Simulation summary

r2SCAN-D4//ωB97X-D3(BJ) run on product complex for the gas-phase ligand-exchange reaction NbHCl4 + AlH3 → NbH2Cl3 + AlH2Cl, total electron spin 0 (remark: not checked against measurements) finished: enthalpy at 298 K relative to the separated reactants = -158.6 kJ/mol
r2SCAN + T-matrix and Boltzmann transport run on C in Fd-3m, interstitial Ar, neutral (remark: this method missed its lab check) finished: threshold defect concentration (lowering the lattice thermal conductivity at 300 K by 10%) = 1.5e+18 cm⁻³, threshold defect concentration (lowering the lattice thermal conductivity at 300 K by 50%) = 2e+19 cm⁻³